First-principles data

rock-salt TiN (Fm-3m) (+2% uniaxial strain along [001]) was studied in PW91, where its DOS within ~0.2 eV of EF equals 0.438 states/eV per atom, its ⟨vF⟩ equals 6.810 10⁵ m/s, its E_strain equals 5.742 meV/atom and its stress along the uniaxial loading direction (positive for tension) equals 9.448 GPa.
Within rSCAN, Ta3Ru2 (P4/mmm) (at 3 GPa) is found to have a DOS within ~0.2 eV of EF of 0.931 states/eV per atom.
1T-tungsten diselenide was studied in GFN1-xTB (tight binding), where its DOS within ~0.2 eV of EF equals 0.260 states/eV per atom, its ⟨vF⟩ equals 4.864 10⁵ m/s, its modulus of rigidity (Hill average) equals 41.78 GPa, its VRH-averaged elastic modulus E equals 102.4 GPa, its ΔE relative to 2H equals 214.8 meV/atom and its Poisson's ratio (Voigt–Reuss–Hill average) equals 0.225. Experimentally, WSe2 (P63/mmc) has a Young's modulus of 258.6 GPa (monolayer).
Within MS2, CoCu3 (R-3m) is found to have a DOS within ~0.2 eV of EF of 0.422 states/eV per atom, a ⟨vF⟩ of 6.118 10⁵ m/s, a spin polarisation near the Fermi level of -29.52 % and a largest atomic spin magnetic moment of 1.828 μB.
1T-PtSe2 (P-3m1) was studied in DFT (LDA), where its DOS within ~0.2 eV of EF equals 0.250 states/eV per atom.
Within DFT-PBE, a two-dimensional (2D) nanosheet of NbWSe4 (+1.5% biaxial strain in its plane) is found to have a DOS within ~0.2 eV of EF of 0.538 states/eV per atom.
tetragonal Cu2In5 (I4/mmm, #139) (at 8 GPa) was studied in optB88-vdW, where its DOS within ~0.2 eV of EF equals 0.399 states/eV per atom.
Within MS2, hexagonal LiNiGa (P-62m, #189) is found to have a DOS within ~0.2 eV of EF of 0.354 states/eV per atom.
BaVSe3 (P63/mmc) (no spin) was studied in DFT (LDA), where its DOS within ~0.2 eV of EF equals 1.100 states/eV per atom.
orthorhombic WTi3Si4 (Pmm2, #25) (-4.5% uniaxial strain along [001]) was studied in optB88-vdW, where its DOS within ~0.2 eV of EF equals 0.565 states/eV per atom.
tetragonal CuIn2Te4 (I-4, #82) (+1% biaxial strain in the (100) plane) was studied in DFT-PBEsol, where its DOS within ~0.2 eV of EF equals 0.518 states/eV per atom, its E_strain equals 0.509 meV/atom and its direction-averaged in-plane stress σip (positive for tension) equals 0.340 GPa.
Within DFT-PBE, TiTaNbC3 (P3m1) (+1.5% biaxial strain in the (10-10) plane) is found to have a DOS within ~0.2 eV of EF of 0.321 states/eV per atom.